- C26H30O19 in C2: r²SCAN+rVV10 average QTAIM atomic volume of C 7.4 Å³, average QTAIM atomic volume of H 4.1 Å³, average QTAIM atomic volume of O 15.8 Å³
- intermetallic Ni3PtCu3 in P6_3/m: DFT (r2SCAN) average QTAIM atomic volume of Ni 10.6 Å³, average QTAIM atomic volume of Pt 16.8 Å³, average QTAIM atomic volume of Cu 11.1 Å³
- As2TeSe6 in C2/m: r²SCAN+rVV10 average QTAIM atomic volume of As 16.3 Å³, average QTAIM atomic volume of Te 21.0 Å³, average QTAIM atomic volume of Se 27.5 Å³
- intermetallic Mn2Au3Al in Cmmm: DFT (r2SCAN) average QTAIM atomic volume of Mn 11.4 Å³, average QTAIM atomic volume of Au 22.7 Å³, average QTAIM atomic volume of Al 7.0 Å³
- intermetallic HfZn3 in P6_3/mmc: DFT (r2SCAN) average QTAIM atomic volume of Hf 14.9 Å³, average QTAIM atomic volume of Zn 15.9 Å³
- Fe3B7O13I in F-43c: r²SCAN+U average QTAIM atomic volume of Fe 10.9 Å³, average QTAIM atomic volume of B 1.2 Å³, average QTAIM atomic volume of O 11.6 Å³, average QTAIM atomic volume of I 35.9 Å³
- Cu3AuIn in Imma: DFT (r2SCAN) average QTAIM atomic volume of Cu 12.5 Å³, average QTAIM atomic volume of Au 19.6 Å³, average QTAIM atomic volume of In 16.1 Å³
- intermetallic Fe3Ga in I4/mmm: DFT (r2SCAN) average QTAIM atomic volume of Fe 11.9 Å³, average QTAIM atomic volume of Ga 13.0 Å³
- AcAlH6 (actinium aluminum hydride) in R-3m: DFT (r2SCAN) average QTAIM atomic volume of Ac 22.9 Å³, average QTAIM atomic volume of Al 4.5 Å³, average QTAIM atomic volume of H 9.5 Å³
- Cs2AgP (cesium silver phosphide) in Cmcm: r²SCAN+rVV10 average QTAIM atomic volume of Cs 36.3 Å³, average QTAIM atomic volume of Ag 28.0 Å³, average QTAIM atomic volume of P 34.5 Å³
- FrCuAlF6 (francium copper aluminum fluoride) in Imma: DFT (r2SCAN) average QTAIM atomic volume of Fr 38.2 Å³, average QTAIM atomic volume of Cu 8.7 Å³, average QTAIM atomic volume of Al 3.0 Å³, average QTAIM atomic volume of F 13.5 Å³
- intermetallic Ba2AuGa3 in Fmmm: DFT (r2SCAN) average QTAIM atomic volume of Ba 29.0 Å³, average QTAIM atomic volume of Au 32.8 Å³, average QTAIM atomic volume of Ga 27.1 Å³
- Rb2YAcO4 (rubidium yttrium actinium oxide) in P2/m: DFT (r2SCAN) average QTAIM atomic volume of Rb 24.9 Å³, average QTAIM atomic volume of Y 13.4 Å³, average QTAIM atomic volume of Ac 22.0 Å³, average QTAIM atomic volume of O 17.1 Å³
- C8H10O4 in P-1: r²SCAN+rVV10 average QTAIM atomic volume of C 8.9 Å³, average QTAIM atomic volume of H 6.0 Å³, average QTAIM atomic volume of O 15.5 Å³
- K2BaPbF6 (potassium barium lead fluoride) in P2_1/c: DFT (r2SCAN) average QTAIM atomic volume of K 20.7 Å³, average QTAIM atomic volume of Ba 25.8 Å³, average QTAIM atomic volume of Pb 22.6 Å³, average QTAIM atomic volume of F 19.0 Å³
- V2MgO2F6 in P1: r²SCAN+U average QTAIM atomic volume of Mg 5.0 Å³, average QTAIM atomic volume of V 7.0 Å³, average QTAIM atomic volume of O 15.8 Å³, average QTAIM atomic volume of F 16.0 Å³
- Bi10Mo3O24 (bismuth molybdenum oxide) in C2: DFT (r2SCAN) average QTAIM atomic volume of Bi 19.4 Å³, average QTAIM atomic volume of Mo 10.4 Å³, average QTAIM atomic volume of O 14.9 Å³
- Sc6Pt2C in P21/c: DFT (r2SCAN) average QTAIM atomic volume of Sc 12.7 Å³, average QTAIM atomic volume of Pt 38.0 Å³, average QTAIM atomic volume of C 17.0 Å³
- Nb2Rh6B (niobium rhodium boride) in Fm-3m: DFT (r2SCAN) average QTAIM atomic volume of Nb 12.7 Å³, average QTAIM atomic volume of Rh 15.5 Å³, average QTAIM atomic volume of B 5.3 Å³
- Mg3RhIn3Ge2 (magnesium rhodium indium germanide) in P-62m: DFT (r2SCAN) average QTAIM atomic volume of Mg 7.1 Å³, average QTAIM atomic volume of Rh 26.1 Å³, average QTAIM atomic volume of In 23.0 Å³, average QTAIM atomic volume of Ge 32.9 Å³
- Pb2PtPuO6 in C2/m: r²SCAN+U average QTAIM atomic volume of Pb 20.9 Å³, average QTAIM atomic volume of Pt 19.3 Å³, average QTAIM atomic volume of Pu 15.5 Å³, average QTAIM atomic volume of O 13.1 Å³
- TlMgUCl6 (thallium magnesium uranium chloride) in P-31c: r²SCAN+U average QTAIM atomic volume of Tl 34.4 Å³, average QTAIM atomic volume of Mg 5.6 Å³, average QTAIM atomic volume of U 22.2 Å³, average QTAIM atomic volume of Cl 35.0 Å³
- GaLi3SiO5 in Pna2_1: DFT (r2SCAN) average QTAIM atomic volume of Li 3.0 Å³, average QTAIM atomic volume of Ga 8.5 Å³, average QTAIM atomic volume of Si 2.8 Å³, average QTAIM atomic volume of O 16.2 Å³
- intermetallic Sc2Ni2Ga in C2/c: DFT (r2SCAN) average QTAIM atomic volume of Sc 11.4 Å³, average QTAIM atomic volume of Ni 18.2 Å³, average QTAIM atomic volume of Ga 19.5 Å³